First-principles data

According to DD-PBE0 on HSE06 geometries, As on C's site next to N on C's site in C in Fd-3m (charge +1, spin 1/2, about Cs symmetry, nucleus: C with 4 C at 1.49 to 1.55 Å, 1.49 Å from the atom with the most spin) has an isotropic HFCC for ¹³C of -14.8 MHz, a dipolar ¹³C hyperfine coupling constant T (A∥ = a<sub>iso</sub> + 2T) of 0.80 MHz and an integrated spin magnetization in the atom's Voronoi volume of -0.006 electrons.

At the r²SCAN on HSE06 geometries level, the (F<sub>O</sub> + Hf<sub>Al</sub>) complex in alpha-Al<sub>2</sub>O<sub>3</sub> (charge -1, spin 1/2, about C1 symmetry, nucleus: Hf with 5 O at 2.05 to 2.37 Å and 1 F at 2.11 Å, part of the defect and with the most spin) shows an integrated spin magnetization in the atom's Voronoi volume of 0.499 electrons.